DFT results

* TiP2O6F2 (P-3m1, #164), two-dimensional crystal, layer number N = 1: mTASK electron effective mass 1.14 m_e
* Rb2AsOF5 (I4mm, #107): PBEsol electron effective mass 0.83 m_e
* PbMn2Cl6 (P-31m): HSE12s (remark: doubtful) electron effective mass 0.79 m_e
* aluminum selenide Al2Se5 (C2/m, #12), two-dimensional crystal, number of layers: 2: r2SCAN electron effective mass 0.29 m_e
* SrHN (Cmcm, #63): r2SCAN electron effective mass 0.33 m_e
* Sr3MgC8 (Cm): r2SCAN+D4 electron effective mass 0.60 m_e
* ordered PbS0.5Te0.5, two-dimensional crystal: GLLB-SC electron effective mass 0.28 m_e
* SrPtO3 (R-3): HSEsol+SOC electron effective mass 2.94 m_e
* AgInGeO4 (I-4, #82): PBEsol electron effective mass 0.25 m_e
* Na2H2Cl3F (Pm): r2SCAN electron effective mass 0.47 m_e
* cesium rhodium oxide Cs4RhO4 (I4/m, #87): r2SCAN+D3(BJ) (remark: not the ground state; doubtful) electron effective mass 2.86 m_e
* yttrium copper silver selenide Y4CuAg3Se8 (P3m1, #156): r2SCAN electron effective mass 0.68 m_e
* copper zinc bromide Cu2ZnBr4 (I-42m, #121): LDA electron effective mass 0.24 m_e
* CsMgInAs2 (C2/m): PBEsol electron effective mass 0.15 m_e
* C3Sn3Si2 (Cm): r2SCAN electron effective mass 0.34 m_e
* ordered GaSe0.75S0.25 (Pmc21, #26): r2SCAN+D4 electron effective mass 0.28 m_e
* Mg3S2Se (Cm): LDA electron effective mass 0.22 m_e
* cesium copper selenide CsCuSe (Cmcm, #63): r2SCAN electron effective mass 0.38 m_e
* MgHgGePbP4 (I-4): r2SCAN electron effective mass 0.05 m_e
* MgZn5O6 (C2/m): r2SCAN+D4 electron effective mass 0.24 m_e
* Ba2CdBi2 intermetallic (Cmc21, #36): HSEsol electron effective mass 0.06 m_e
* Rh4BiP3S4 (R3, #146): mBJ (remark: doubtful) electron effective mass 1.08 m_e
* B12SbP (R3m, #160): PBEsol electron effective mass 0.34 m_e
* BaPb4Se5 (Immm): BEEF-vdW electron effective mass 0.32 m_e